| crystal | symmetry | system | method | remark | result |
|---|---|---|---|---|---|
| beta-Si3N4 | P63/m | (Ge_Si + Ti_Si) complex, charge 0, atom: Ti with 4 N at 1.87 to 1.89 Å, part of the defect | PBEsol ΔSCF on r²SCAN geometries | such values missed their lab check, which had only other elements | core-level Ti 2p binding-energy shift (relative to Ti on Si's site at charge 0) -0.04 eV |
| TiN(001)/amorphous SiO2/TiN(001) with an excess of 1.7 O atoms nm⁻² | - | Ti atom (bonded to 4 N at 1.94 to 2.14 Å and 1 O at 2.23 Å; 2.8 Å from the defect's centre; in the electrode's outer plane) at Al on N's site (2.0 Å into the amorphous SiO2 from the electrode's outer plane) in a stack | PBEsol ΔSCF on r²SCAN geometries | atoms' shifts narrowly missed their lab check; one small model of the interface; atoms move off their sites | core-level Ti 2p binding-energy shift (relative to the same atom without the defect) -0.86 eV; initial-state part of the Ti 2p shift (relative to the same atom without the defect) -0.82 eV; final-state (screening) part of the Ti 2p shift (relative to the same atom without the defect) -0.04 eV |
| TiN(001)/amorphous ZrO2/TiN(001) with an excess of 5.2 O atoms nm⁻² | - | Ti atom (bonded to 5 N at 2.00 to 2.16 Å and 1 F at 2.10 Å; bonded to the added F; in the electrode's outer plane) at F on O's site (1.9 Å into the amorphous ZrO2 from the electrode's outer plane) in a stack | LAK ΔSCF on r²SCAN geometries | atoms' shifts narrowly missed their lab check; one small model of the interface | core-level Ti 2p binding-energy shift (relative to the same atom without the defect) -0.42 eV |
| TiN(111)/Hf0.5Zr0.5O2 (orthorhombic)/TiN(111) + 5.6 O/nm² | - | Ti atom (bonded to 1 O at 1.92 Å and 4 N at 2.00 to 2.29 Å; bonded to the added N; in the electrode's outer plane that the polarization points away from) at interstitial N (1.4 Å outside the electrode's outer plane that the polarization points away from) in a stack | r²SCAN ΔSCF | atoms' shifts narrowly missed their lab check; one small model of the interface; the oxide has a head-to-head domain wall; includes a wider rearrangement of the stack; atoms move off their sites | core-level Ti 2p binding-energy shift (relative to the same atom without the defect) -0.14 eV |
| non-crystalline HfO2 confined between the (001) faces of two TiN electrodes | - | Ti atom (bonded to 1 H at 1.77 Å and 6 N at 2.11 to 2.17 Å; bonded to the added H; 2.1 Å into the electrode from the electrode's outer plane) at interstitial H (3.2 Å into the electrode from the electrode's outer plane) in a stack | LAK ΔSCF on r²SCAN geometries | atoms' shifts narrowly missed their lab check; one small model of the interface; the stack has a lower, rebuilt form | core-level Ti 2p binding-energy shift (relative to the same atom without the defect) -0.05 eV |
| 2H-MoS2 | - | (F_S + Ti_Mo) complex, 2H polytype, at the measured lattice, charge -1, atom: Ti with 1 F at 2.17 Å and 5 S at 2.39 to 2.40 Å, part of the defect | HSE06 ΔSCF on r²SCAN geometries | such values missed their lab check, which had only other elements | core-level Ti 2p binding-energy shift (relative to Ti on Mo's site at charge -2) 0.74 eV |